Simulation summary

r2SCAN+rVV10 shifted to the HSE06 gap predicts that Rb2ZnSnCl6 (P1) has a RI at 589 nm (vibration direction 36° from b) of 1.81, a refractive index at 589 nm in a direction 13° from the a axis of 1.83 and a refractive index at 589 nm nearly normal to the ab plane of 1.86.

r2SCAN gives YPtSn3 (Cmmm) an average interband dielectric loss factor ε″ over the 800–2500 nm band of 27.

r2SCAN gives Mg4NbPt5 (P4/mmm) an imaginary part of the interband dielectric function at 0.5 eV of 66, an imaginary part of the interband dielectric function at 0.75 eV of 50, an imaginary part of the interband dielectric function at 1 eV of 45, an imaginary part of the interband dielectric function at 1.25 eV of 35, an imaginary part of the interband dielectric function at 1.5 eV of 26 and an imaginary part of the interband dielectric function at 2 eV of 18.

r2SCAN shifted to the HSE06 gap predicts that BaMg2FeH8 (P-3m1) has an ordinary-ray index of refraction at a wavelength of 589 nm of 2.00 and a refractive index n_c at 589 nm of 1.98.

r2SCAN predicts that BaPtV2O8 (C2/m) has an elastic stiffness C11 of 70.9 GPa, an elastic stiffness C12 of 35.2 GPa, an elastic stiffness C13 of 23.4 GPa, an elastic stiffness C22 of 156 GPa, an elastic stiffness C23 of 69.5 GPa and an elastic stiffness C33 of 106 GPa.

HSE06 predicts that Mn7Si3O14 (P21) has a calculated E_g of 2.27 eV.

r2SCAN predicts that Y3VPt12 (P4/mmm) (remark: metallic, and in good metals electrons carry most of the heat) has a B/G of 2.43, a longitudinal acoustic velocity of 4.29 km s⁻¹, a transverse acoustic velocity of 2.21 km s⁻¹, an average speed of sound of 2.48 km s⁻¹, a Debye temperature of 289 K and a theoretical minimum κ_L of 0.75 W m⁻¹ K⁻¹.

r2SCAN gives BaAg2Ge2 (I4/mmm) an imaginary part of the interband dielectric function at 0.5 eV of 18, an imaginary part of the interband dielectric function at 0.75 eV of 14, an imaginary part of the interband dielectric function at 1 eV of 11, an imaginary part of the interband dielectric function at 1.25 eV of 9.5, an imaginary part of the interband dielectric function at 1.5 eV of 7.9 and an imaginary part of the interband dielectric function at 2 eV of 11.

r2SCAN+rVV10 predicts that Na3Bi2Cl9 (P321) has a distance to the convex hull of 74 meV atom⁻¹, an E_coh per atom of 3.00 eV per atom, a mass per unit volume of 3.17 g/cm³ and a formation energy E_f calculated with spin–orbit coupling (SOC) of -1.489 eV per atom.

r2SCAN predicts that Ag2CuP4O12 (C2/c) has a formation energy of -1.83 eV per atom.

r2SCAN gives Sc6Sn2C (Fm-3m) a calculated E_g of 0.00 eV.

r2SCAN gives Mn3AlC2 (P63/mmc) a principal EFG component V_zz at the Al site of -2.72 ×10²¹ V/m², an electric field gradient asymmetry η at the aluminum nucleus of 0.00, an absolute value of eQV_zz/h at the aluminum nucleus of 9.65 MHz, a highest-frequency Al NQR line of 2.89 MHz, a principal EFG component V_zz at the C site of 0.65 ×10²¹ V/m² and an electric field gradient asymmetry η at the carbon nucleus of 0.00.

r2SCAN predicts that Sc4Nb2Al3C3 (C2/c) has an average Bader charge of Sc of 1.58 e, an average Bader charge of Nb of 1.19 e, an average Bader charge of Al of -0.87 e and an average Bader charge of C of -2.03 e.

r2SCAN gives Ca4ScSn3 (I4/mcm) an atomic volume of 29.2 Å^3/atom.

r2SCAN gives La3RhAu (Cmcm) an occupation n_5d per La atom of 2.1, a centroid of the occupied La 5d PDOS (E_F = 0) of -1.92 eV, an occupation n_4f per La atom of 0.2, a centroid of the occupied La 4f PDOS (E_F = 0) of -2.02 eV, an occupation n_4d per Rh atom of 8.3 and a centroid of the occupied Rh 4d PDOS (E_F = 0) of -2.93 eV.

r2SCAN gives Sm3OSF5 (Pm) a splitting of the top two valence bands of 0.00 eV.